First-principles data

Q: What does r²SCAN+U+rVV10 give for orthorhombic KMnO2 (Pnma, orthorhombic)?
A: The net moment is 0.0 μB per atom.

Task: estimate the DFT (PBE) result for D019 yttrium trialuminide.
Answer: volume 20 Å³ per atom